Computed values

Task: estimate the optB88-vdW result for Al3B5N8 in Cm, No. 8 (uniaxial ε_[100] = +2%, ε⊥ = 0).
Answer: electron effective mass 0.42 m0

Q: What does MACE-MPA-0 (machine-learned potential) give for Nb4VCr2N7 in C2/m, No. 12?
A: The lowest Γ-point phonon frequency excluding acoustic modes (imaginary reported as negative) is -77.80 cm⁻¹.

Q: What does DFT-PBEsol give for AgAuCd2Bi2 in R3m?
A: The N(E) within ~0.2 eV of EF is 0.365 states/eV per atom.

Task: estimate the WC result for LaZn in Pm-3m, No. 221 (in the YZn lattice).
Answer: N(E) within ~0.2 eV of EF 0.924 states/eV per atom and average Fermi velocity 4.985 10⁵ m/s

Task: estimate the DFT-r2SCAN result for 312 MAX phase Ti3C2Ge.
Answer: enthalpy of formation -0.99 eV per atom

Task: estimate the DFT-PBE result for MnB2 in P6/mmm, No. 191 (-2.4% (11-20) biaxial strain) (remark: not the ground state; without LO-TO splitting).
Answer: maximum zone-center phonon frequency (no LO-TO splitting) 928 cm⁻¹

Task: estimate the DFT-PBEsol result for W2MoSi6 in C222, No. 21 (+2.4% (100) biaxial strain).
Answer: longest Si bond length in the first coordination shell 2.740 angstrom and out-of-plane strain normal to (100) -1.135 %

Task: estimate the revPBE+D3(BJ) result for BeHgS2 in R3m, No. 160.
Answer: electron effective mass 0.15 m0

Task: estimate the DFT-PBEsol result for CO2 in P6222, No. 180.
Answer: calculated minimum direct band gap 6.364 eV

Q: What does DFT-PBEsol give for ZrZn2In in P4/mmm?
A: The elastic constant C13 is 68.95 GPa, the elastic constant C33 is 162.2 GPa, the elastic constant C44 is 71.70 GPa, the Poisson's ratio (Hill) is 0.243, the longitudinal sound velocity vl (polycrystalline) is 4.921 km s⁻¹ and the transverse sound velocity vt of the polycrystalline aggregate is 2.865 km s⁻¹.

Task: estimate the DFT-PBE result for spinel ZnCr2S4 in Fd-3m, No. 227.
Answer: theoretical density 3.913 g/cm³, average nearest-neighbor distance 2.370 angstrom, lattice constant a 10.04 angstrom and ⟨d⟩ from the Zn site to its 4 NNs 2.355 angstrom
In the lab, it shows a density of 4.045 g/cm³ (kalininite, spinel, natural mineral with minor Cu, V and Sb, calculated from X-ray cell) and a = 9.9 Å (spinel).

Task: estimate the MACE-MPA-0 (machine-learned potential) result for half-Heusler ScNiBi.
Answer: bulk elastic modulus 96 GPa